## the reaction CH3CH2CHC* → CH3CHCHC* + H* on Al-terminated RuAl(100)
optB88-vdW//rev-vdW-DF2 results
remark: not checked against measurements
energy change of the surface reaction, each species adsorbed on its own: -0.14 eV

## surface reaction SiH3N(C(CH3)(NCH(CH3)2))(CH(CH3)2)(ads) → SiH2N(C(CH3)(NCH(CH3)2))(CH(CH3)2)(ads) + H(ads) on CoSi(100) with Co/Si termination
rev-vdW-DF2 results
remark: not checked against measurements
energy change of the surface reaction, each species adsorbed on its own: -0.16 eV

## AlN (10-10) surface, otherwise clean, reaction C2H5* + H* → C2H6(g) (recombinative desorption) at two bonded surface atoms (Al-C2H5 and N-H), 1.23 nm² surface cell
r2SCAN+rVV10 results
remark: not checked against measurements
ΔE_rxn (separated products): 1.61 eV
pre-desorption reaction energy (to adsorbed products): 1.11 eV
desorption energy of the volatile product: 0.50 eV

## iodine transfer from adsorbed SiBrI3 to the Si-terminated TiSi(210) surface (b < c < a setting) to form adsorbed SiBrI2
optB88-vdW//rev-vdW-DF2 results
remark: not checked against measurements; an adsorbate has partly split
energy change of the surface reaction, each species adsorbed on its own: -0.74 eV

## *Mo(PF3) → *Mo + *PF3 on Mo(110)
RPBE//rev-vdW-DF2 results
remark: this method puts whole depositions too far uphill
energy change of the surface reaction, each species adsorbed on its own: 0.25 eV

## non-crystalline silicon oxycarbide containing 9 atom % C but no H (simulation cell Si42C10O64), reaction Si-O + H2 → Si-H + H-O of one molecule with one Si-O bond, for one representative 1.61 Å Si–O bond, attacked Si coordinated by 4 O, leaving O by 2 Si, Si–O–Si angle 129°
r2SCAN on r2SCAN+rVV10 geometries results
remark: the same calculation in r2SCAN+rVV10 missed its lab check on reaction energies; the glass is a bond-switching model; the attacked bond doesn't fully break
Δ_rE relative to the infinitely separated molecule and glass, negative if exoergic: 1.56 eV

## pristine SrO-terminated (001) facet of SrTiO3 in its tetragonal phase, etch step HCl(g) → Cl (on 2 Sr) + H (on 1 O) (HCl splitting its H-Cl bond, starting over Sr and O), 1.21 nm² surface cell
ωB97M-V//r2SCAN+rVV10 results
remark: not checked against measurements
reaction energy from the separated reactants to the product: -2.73 eV

## dimerized Si(100)-(2×1) surface saturated with one H atom per dimer atom, reaction Si-H* + HfCpCl3 → Si-Cl* + HfH(C5H5)Cl2 (HfCpCl3 = trichloro(cyclopentadienyl)hafnium), 1.18 nm² supercell
HSE06-D3(BJ)//r2SCAN+rVV10 results
remark: not checked against measurements
energy of the adsorbed products relative to the separated reactants: 0.18 eV
reaction energy between isolated reactants and isolated products: 0.98 eV
ΔE_des (gaseous product): 0.80 eV

## amorphous SiO2 with a surface F density of 4.1 nm⁻², reaction F* + aniline → NHPh* + HF, 1.45 nm² supercell
rev-vdW-DF2//r2SCAN+rVV10 results
remark: not checked against measurements; one patch of a glass that a learned potential made; the slab has a lower form
energy of the adsorbed products relative to the separated reactants: 0.39 eV
reaction energy between isolated reactants and isolated products: 0.71 eV
energy of the separated products relative to the separated reactants, with surface annealing: 0.59 eV
ΔE_des (gaseous product): 0.32 eV

## a-Si3N4 with coverages of 4.3 nm⁻² for F and 4.3 nm⁻² for NH, etch step (*N)SiF3 + H2O(g) → *NH + SiF3(OH)(g) (H2O breaking the last Si-N back bond; once the site has reacted with 2 HF), Si site with initial Si-F bond lengths of 1.57, 1.57 and 1.58 Å and Si-N of 1.68 Å, cleavage of the 1.68 Å bond, 1.16 nm² surface cell
RPBE//r2SCAN+rVV10 results
remark: not checked against measurements; its edge-sharing tetrahedra may be unusually reactive; one patch of a glass that a learned potential made; one site of one small amorphous model; the reference surface relaxed to a lower form; the surface is metastable, as it has a lower form
ΔE_rxn with reactants and products at infinite separation: -0.31 eV
E(adsorbed products) − E(separated reactants): -0.29 eV
E_des of the gaseous product: -0.01 eV

## dissociation of adsorbed NH2 into NH* and H* on Al-terminated θ-CuAl2(001)
RPBE//rev-vdW-DF2 results
remark: not checked against measurements
energy change of the surface reaction, each species adsorbed on its own: -0.14 eV

## the reaction Ru(CH3NC(CH3)NCH2)(Me-amd)* → Ru(Me-amd)* + CH3NC(CH3)NCH2* on Ru(0001), Me-amd: N,N'-dimethylacetamidinate
r2SCAN+rVV10//rev-vdW-DF2 results
remark: this method puts whole depositions too far uphill
energy change of the surface reaction, each species adsorbed on its own: 0.08 eV